Computed values

At the PBE level, Al4Sb3As [P-43m] shows a lowest zone-center optical phonon frequency (negative if imaginary) of 68.85 1/cm. According to PBEsol, Ba2AlTaO6 [P4/mmm] has a lowest zone-center optical phonon frequency (negative if imaginary) of 105.8 1/cm. At the SevenNet-0 (machine-learned potential) level, Sc3C2I [P-3m1] shows a lowest zone-center optical phonon frequency (negative if imaginary) of 68.00 1/cm. According to PBEsol, Zr2GeSiS2 [P-4m2] (+1.6% biaxial strain in the (001) plane) has a lowest zone-center optical phonon frequency (negative if imaginary) of 121.4 1/cm. At the rigid-ion Morse (force field) level, ScZnAlO4 [R3m] (-2% biaxial strain in the (0001) plane) shows a lowest zone-center optical phonon frequency (negative if imaginary) of 123.5 1/cm. According to PBEsol, SrTiO3 [Pm-3m] (at 20 GPa) has a lowest zone-center optical phonon frequency (negative if imaginary) of 149.5 1/cm. According to CHGNet 0.3.0 (machine-learned potential), Zn2SeTe [R3m] has a lowest zone-center optical phonon frequency (negative if imaginary) of 36.86 1/cm. At the rVV10 level, B3N2Sb [P63/mmc] shows a lowest zone-center optical phonon frequency (negative if imaginary) of -461.2 1/cm. At the PET-MAD-S 1.6 (machine-learned potential) level, an ultrathin sheet of BN (+2.4% uniaxial strain along a shortest lattice vector) shows a lowest zone-center optical phonon frequency (negative if imaginary) of 704.1 1/cm. At the SevenNet-l3i5 (machine-learned potential) level, HfSe2 [P4_2/nmc] shows a lowest zone-center optical phonon frequency (negative if imaginary) of 29.47 1/cm. According to SevenNet-0 (machine-learned potential), an ultrathin sheet of GeS (+1% biaxial strain in its plane) has a lowest zone-center optical phonon frequency (negative if imaginary) of 58.80 1/cm. At the SevenNet-l3i5 (machine-learned potential) level, HfZrN2 [P4/mmm] (+2% biaxial strain in the (001) plane) shows a lowest zone-center optical phonon frequency (negative if imaginary) of 132.9 1/cm. At the PET-MAD-S 1.6 (machine-learned potential) level, Hf2Zr2CN3 [R-3m] shows a lowest zone-center optical phonon frequency (negative if imaginary) of 99.39 1/cm. At the PET-OMat-S (machine-learned potential) level, Pb7S4Se3 [R-3m] shows a lowest zone-center optical phonon frequency (negative if imaginary) of 20.67 1/cm. According to MACE-MPA-0+D3(BJ) (machine-learned potential), GaYO3 [P3m1] has a lowest zone-center optical phonon frequency (negative if imaginary) of 103.2 1/cm. According to PBE, BiSbO4 [Cmmm] (+1.6% uniaxial strain along [001]) has a lowest zone-center optical phonon frequency (negative if imaginary) of 76.22 1/cm and an average electronic part of the relative permittivity of 6.544. According to PBEsol, BaSnTe2 [R-3m] has a lowest zone-center optical phonon frequency (negative if imaginary) of 53.88 1/cm. According to PBEsol, BaSi2 [P6/mmm] (at 2 GPa) has a lowest zone-center optical phonon frequency (negative if imaginary) of -80.75 1/cm. At the PBEsol level, HfTi2O6 [C2] shows a lowest zone-center optical phonon frequency (negative if imaginary) of 52.63 1/cm, an average electronic part of the relative permittivity of 3.273 and an isotropically averaged refractive index n(λ → ∞) of 1.809. At the LDA level, SnO2 [P42/nmc] shows a lowest zone-center optical phonon frequency (negative if imaginary) of -54.68 1/cm. At the PET-OMAD-S (machine-learned potential) level, TaVS5 [I4mm] shows a lowest zone-center optical phonon frequency (negative if imaginary) of -44.67 1/cm. At the MACE-MPA-0 (machine-learned potential) level, CoIr3Si4 [Pm] shows a lowest zone-center optical phonon frequency (negative if imaginary) of 81.43 1/cm. At the PBE level, KGaSe2 [I-42d] shows a lowest zone-center optical phonon frequency (negative if imaginary) of 43.44 1/cm. At the PBEsol level, TiLi3 [Pm-3m] shows a lowest zone-center optical phonon frequency (negative if imaginary) of 164.0 1/cm.